First-principles data

vacancy-ordered double perovskite Cs2TeCl6 (Fm-3m) by PBE → lattice constant a 10.77 angstrom, calculated density 3.227 g/cm³, ⟨dNN⟩ 2.842 angstrom, minimum interatomic distance 2.566 angstrom [measured: a = 10.47 Å (K2PtCl6 type (J1_1)), density = 3.51 g/cm³ (cubic)]
Sc₂AlN₃ (I4/mmm, No. 139), (001) surface, 19.6 Å thick film by RPBE → calculated VBM–CBM gap 0.2 eV